Simulation summary

| Formula | Case | Functional | Remark | Result |
|---|---|---|---|---|
| bare TiN(100) | MoF6 adsorbed on a full inhibitor layer of acetylacetone (enol) (bound by Hacac → C5H7O2* + ½ H2; 3.4 per nm²), less one molecule per cell,, 1.78 nm² cell, gas at 10 Pa | transition-state theory on r²SCAN+rVV10 | not checked against measurements; with estimated vibrations | log10 of the equilibrium site occupancy (fraction of sites) by the intact molecule at 400 °C, neglecting reactions 0.0 |
| amorphous SiO2 with 4.1 OH per nm² | bis(ethylcyclopentadienyl)ruthenium adsorbed on a full inhibitor layer of tris(dimethylamino)(methyl)silane (bound by SiMe(NMe2)3 + H* → SiC5H15N2* + C2H7N; 1.4 per nm²), less one molecule per cell,, 1.45 nm² cell, gas at 10 Pa | transition-state theory on HSE06-D3(BJ)//r²SCAN+rVV10 | not checked against measurements; one patch of a glass that a learned potential made; the slab has a lower form; with estimated vibrations | log10 of the equilibrium site occupancy (fraction of sites) by the intact molecule at 250 °C, neglecting reactions -3.2 |
| Ru (0001), bare | isopropanol adsorbed, surface cell area 1.01 nm², p = 10 Pa | transition-state theory on rev-vdW-DF2//r²SCAN+rVV10 | this method missed its lab check on desorption | log10 of the equilibrium site occupancy (fraction of sites) by the intact molecule at 250 °C, neglecting reactions -4.3 |
| W (110), bare | (cyclopentadienyl)tris(dimethylamido)zirconium adsorbed, surface cell area 1.13 nm², p = 10 Pa | transition-state theory on r²SCAN+rVV10 | crowded by its periodic images; the adsorbed molecule has a nearly broken bond | log10 of the equilibrium site occupancy (fraction of sites) by the intact molecule at 250 °C, neglecting reactions 0.0 |